Crystal; Case; Functional; Remark; Result
bare Si(001)-2×1 surface; reaction AsH3(g) → AsH2* + H* (dissociative adsorption) at neighbouring atoms of two dimers in one row (bare Si and bare Si), lateral cell area of 2.36 nm²; rev-vdW-DF2//r²SCAN+rVV10; "r2SCAN+rVV10 missed its lab check on barriers; a state with two lone dangling bonds may have a lower, spin-polarized form"; "activation barrier (from the adsorbed state) 0.25 eV; transition-state energy (relative to the separated reactants) -0.60 eV; reverse barrier 1.37 eV"
α-cristobalite SiO2(101) surface with 4.9 Si-H groups per nm²; reaction aniline → NHPh* + H* (by N-H scission, opening one of the surface's Si-O bonds), slab cell with a surface area of 1.63 nm²; r²SCAN+rVV10; this method missed its lab check on barriers; "activation barrier (from the adsorbed state) 1.93 eV; transition-state energy (relative to the separated reactants) 1.47 eV"
Si0.5Ge0.5(100)-(2×1), with one H on each dimer atom; etch step (*Ge)2(*GeH)Si(OH) + H2O(g) + H2O(g) → (*Ge)2Si(OH)2 + *GeH2 + H2O(g) (H2O breaking the Si-Ge dimer bond, with a second H2O as the proton's relay), at the Si that starts bonded to O at 1.66, Ge at 2.39, Ge at 2.39 and Ge at 2.46 Å, whose 2.46 Å bond breaks, 1.22 nm² cell; r²SCAN+rVV10; "this method missed its lab check on barriers; one random arrangement of the alloy"; "activation barrier (from the adsorbed state) 0.97 eV; transition-state energy (relative to the separated reactants) 0.03 eV; reverse barrier (from the adsorbed products) 1.26 eV"
bare Ge(001)-2×1 surface; reaction SiH2Cl2(g) → SiHCl2* + H* (dissociative adsorption) at the two atoms of one dimer (bare Ge and bare Ge), lateral cell area of 2.56 nm²; HSE06-D3(BJ)//r²SCAN+rVV10; r2SCAN+rVV10 missed its lab check on barriers; "activation barrier (from the adsorbed state) 0.58 eV; transition-state energy (relative to the separated reactants) -0.01 eV; reverse barrier 1.80 eV; overall barrier (largest rise from any state to a later one) 0.58 eV"